First-principles data

PBEsol ΔSCF on r2SCAN+rVV10 geometries gives a C atom (in C5H7O2; bonded to H and 2 C) of reacted acetylacetone (enol) (split into C5H7O2 (on Si) and H (on O)) on dried amorphous SiO2, with strained, exposed Si and 1.4 free OH per nm² (coverage 0.69 per nm²) (remark: not checked against measurements; one small patch, and a learned potential made the glass; the surface is metastable, as it has a lower form; other products may be lower) a ΔEB(C 1s) relative to gas-phase acacH (C bonded to H and 2 C) of 0.73 eV.